DFT results

YSc2GaAlN5 (Cm) by DFT-PBE (remark: doubtful: it includes the strain energy of another functional's geometry) → energy relative to the composition-weighted average of Y3GaAlN5 and Sc3GaAlN5 in their Cm forms 26.98 meV per atom